DFT results

When ZrTe5 (Cmcm) is measured, the optical gap is 0.03 eV (single crystal, 3e+16 carriers per cm³, low-carrier sample A, absorption onset well above the 6 meV band gap, optical conductivity).
Q: What does HISS give for substitutional palladium on the zirconium site in zirconium pentatelluride (ZrTe$_{5}$) in No. 63 (1-in-6 replacement) (remark: doubtful)?
A: The theoretical max. energy gap near E$_{F}$ is 0.252 eV and the theoretical occupied-unoccupied gap is 0.252 eV.